{"compound": "AlB2-type yttrium diboride", "space_group": "P6/mmm, #191", "system": "uniaxial [1-100] strain of +0.75%", "method": "LDA", "density of states N(E) averaged over approximately EF ± 0.2 eV [states/eV per atom]": 0.323, "⟨vF⟩ [10⁵ m/s]": 6.070, "E_strain [meV atom⁻¹]": 0.658, "uniaxial stress σ (positive in tension) [GPa]": 2.627}
{"compound": "ScAl2Sb3", "space_group": "P-6m2", "method": "MACE-MPA-0 (machine-learned potential)", "modulus of rigidity (Hill average) [GPa]": 21.11, "aggregate Young's modulus Y (VRH) [GPa]": 55.86, "stiffness matrix element C11 [GPa]": 68.53, "stiffness matrix element C12 [GPa]": 34.96, "stiffness matrix element C13 [GPa]": 46.19, "stiffness matrix element C33 [GPa]": 94.93}